DFT results

Crystal & Symmetry & System & Theory & Result \\
\hline
2H delafossite cuprous ferrite & - & calculated at 600 K & r2SCAN+U & lattice contribution to the thermal conductivity along a within one grain of size 100 nm 4.9 W m⁻¹ K⁻¹; lattice thermal conductivity κL of an individual 100 nm crystallite along the b axis 4.9 W m⁻¹ K⁻¹; phonon thermal conductivity in the c direction inside one 100 nm grain 9.4 W m⁻¹ K⁻¹ \\
ScSbS3 & No. 11 & calculated at 300 K & r2SCAN+rVV10 & median group speed of heat-carrying modes in the direction of poorest heat conduction 1.4 km s⁻¹; median relaxation time of heat-carrying phonons along the lowest-κ direction 87 ps \\
Sr4BiAsO & No. 107 & negative charge carriers (e⁻) & r2SCAN+SOC & S (900 K, doping 1e+18 cm⁻³) -514 uV/K; S (900 K, doping 1e+19 cm⁻³) -324 uV/K; S (900 K, doping 1e+20 cm⁻³) -157 uV/K \\
PdTeI & No. 131 & - & PBEsol+SOC & electron-phonon coupling parameter λep 0.47; partial λ of the lowest three phonon branches relative to λ_tot 11 %; superconducting Tc 0.41 K; superconducting Tc from anisotropic theory 0.45 K; Tc (McMillan) 0.48 K; critical temperature Tc estimated with the Allen–Dynes equation 0.49 K \\
magnesium iridium silicide Mg3Ir3Si8 & No. 216 & - & r²SCAN & wavenumber shift per unit pressure of the highest-lying mode 4.7 cm-1/GPa; Grüneisen constant of the highest-frequency vibration 1.44; minimum mode Grüneisen parameter for frequencies at or above 50 cm-1 0.5; B0 138 GPa \\
rubidium nickel sulfide Rb2Ni3S4 & No. 69 & calculated at 300 K & r²SCAN & median speed of the phonons responsible for heat conduction along the easiest heat-flow direction 1.8 km s⁻¹; median τph (heat carriers, highest-κ direction) 6.4 ps \\
zinc-blende indium phosphide & - & positive charge carriers (holes) & r2SCAN+SOC & S (300 K, doping 1e+18 cm⁻³) 514 uV/K; S (300 K, doping 1e+19 cm⁻³) 320 uV/K; S (300 K, doping 1e+20 cm⁻³) 155 uV/K; S (300 K, doping 1e+21 cm⁻³) 46 uV/K \\
silver indium oxide AgIn5O8 & No. 216 & - & r²SCAN & silver phonon band centre 88 cm⁻¹; indium phonon band centre 165 cm⁻¹; oxygen phonon band centre 412 cm⁻¹ \\